DFT results

Q: What does HSE06 on r2SCAN geometries give for a Ga atom (bonded to 4 O; 3.74 Å from the defect) at an O vacancy holding two H (charge 0; as two H on metals; the missing O was bonded to 2 In and 2 Ga; nearest metals Ga at 1.8 Å, In at 2.1 Å, Ga at 2.4 Å, In at 2.5 Å and In at 3.6 Å) in amorphous InGaZnO4 (cooled at 270 K/ps) (remark: such values missed their lab check; a learned potential made the glass)?
A: The ⁷¹Ga quadrupole coupling constant (C_Q) is 13.4 MHz.